First-principles data

| Compound | Space group | Functional | Remark | Energy of mixing from In3GaO6 and Al3GaO6 in the R3 structure [meV/atom] |
|---|---|---|---|---|
| ordered Al0.5InGa0.5O3 | R3 | LAK | doubtful: it includes the strain energy of another functional's geometry | 32.31 |